crystal  symmetry  system  observed  functional  remark  result
La2GdO3  P-3m1  (0001) surface  -  r2SCAN  -  surface energy 1.0 J/m2
SmTiGe  I4/mmm  -  -  r2SCAN  4f moments left out  largest atomic moment 1.03 μB; magnetisation 0.34 T; size of the spin polarisation at Fermi level 31 %; lead of parallel spins over the best other order 21 meV per magnetic atom
TiRuO4  Cmmm  -  -  r2SCAN  -  volume 11 Å³/atom
Mn5Co6Ga  Cmmm  -  -  r2SCAN  -  bulk modulus 202 GPa
C14H12N4S2F2 (010)  P-1  -  -  r2SCAN+rVV10  -  ionization energy 5.5 eV
Fe4Al3Si  P4/mmm  -  -  PBEsol  -  shear modulus 123 GPa; Young's modulus 308 GPa
LaNiIrO6  P312  -  -  r2SCAN  -  shear modulus 52 GPa; Young's modulus 140 GPa
AlB2-type YB2  -  -  density 5.05 g/cm³ (AlB2 type, calculated from the unit cell)  r2SCAN  -  density 5.04 g/cm³; energy above competing phases -8 meV/atom; cohesive energy 6.12 eV/atom; states at Fermi level 0.28 per eV per atom
BiMnVO5  P-1  -  -  r2SCAN+U  -  largest atomic moment 4.16 μB; magnetisation 0.00 T; lead of parallel spins over the best other order -1 meV per magnetic atom
α-LiAlO2  R-3m  -  -  HSE06  -  computed least direct gap 8.53 eV
FeAlSi  I4mm  -  -  r2SCAN  -  shear modulus 104 GPa; Young's modulus 257 GPa
orthorhombic Mn2B (012)  Fddd  -  -  r2SCAN  -  surface energy 2.6 J/m2
Al2VO5  Cmcm  -  -  PBEsol+DMFT at 600 K, paramagnetic  -  largest instantaneous local moment along one axis by DMFT 1.54 μB; paramagnet's largest lasting local moment along one axis by DMFT 0.99 μB; gap of the paramagnet by DMFT 0.45 eV
Ba6ZrS8  Fm-3m  -  -  r2SCAN  -  shear modulus 25 GPa; Young's modulus 63 GPa
Hf2Mn3Ge (10-10)  P6_3/mmc  -  -  r2SCAN  -  surface energy 1.9 J/m2
Li4Ni3Mn3W2O16  Cm  -  -  r2SCAN+U  -  volume 10 Å³/atom
MgAl2Te4  I-4  -  -  r2SCAN+rVV10  -  shear modulus 17 GPa; Young's modulus 44 GPa
Li7W5O16  P1  -  -  r2SCAN+U  -  largest atomic moment 0.41 μB; magnetisation 0.00 T; lead of parallel spins over the best other order -3 meV per magnetic atom
ThSi2-type YSi2  I4_1/amd  -  -  r2SCAN  -  net moment 0.0 μB/atom
Mg6MnO8  Fm-3m  -  -  HSE06  -  Young's modulus in HSE06 272 GPa; shear modulus 112.8 GPa; bulk modulus 153 GPa; shear modulus of the softest plane and direction 95.2 GPa; ratio of bulk to shear modulus 1.36
Mg2ZnAs2  P2_1/m  -  -  r2SCAN  -  energy of formation -0.6 eV/atom
Mg2ZnP2  Ibca  -  -  r2SCAN  -  net moment 0.0 μB/atom
Ba2MnO4  I4/mmm  -  -  spin-polarised G₀W₀@HSE06  -  margin from the conduction edge up to the lowest empty d level by G0W0 from HSE06 0.00 eV
La3PdIn  Pm-3m  -  -  r2SCAN  -  shear modulus 11 GPa; Young's modulus 31 GPa
CuIn3P2S2  P-4m2  -  -  r2SCAN+rVV10  -  volume 23 Å³/atom
K2NaCl3  P-3m1  -  -  HSE06  -  computed least direct gap 6.43 eV
Y3SiTe2  Immm  (105) surface  -  r2SCAN+rVV10  -  work function 3.3 eV
InNb3O9  P2_1  -  -  derived from G₀W₀@HSE06  -  widening of HSE06's gap by G0W0 0.52 eV
CeYRh4  F-43m  compare: mixture  -  RPBE  -  volume in RPBE 18.44 Å³ per atom; formation energy in RPBE -0.700 eV per atom
Zr5Bi  R32  -  -  r2SCAN  -  energy of formation -0.1 eV/atom
LiCaMgSiN3  C2/m  -  -  r2SCAN  -  shear modulus 72 GPa; Young's modulus 178 GPa
cubic perovskite TlMgF3  -  -  -  r2SCAN  -  bulk modulus 80 GPa